Calculated properties

DFT (r2SCAN) run on ordered Mg0.5Zn0.5Sc in P4mm, #99 finished: e-ph resistivity at 300 K (I ∥ ab) = 35.57 μΩ·cm, phonon contribution to the c-axis resistivity at 300 K = 75.94 μΩ·cm, electron-phonon coupling strength λ = 0.510, mean free path of electrons at 300 K = 3.480 nm
DFT (LDA) run on Cu3Au-type Ni3Sn (remark: without LO-TO splitting) finished: highest optical phonon frequency at Γ = 271 1/cm
HSE06+D3 run on ZrTi3F8 in R3m finished: calculated band gap Eg = 2.20 eV
LC-ωPBE run on Ca3CdF4Cl4 in Pm, #6 (remark: doubtful: it includes the strain energy of another functional's geometry) finished: mixing enthalpy with respect to R-3m CdFCl and R-3m CaFCl = -4.782 meV per atom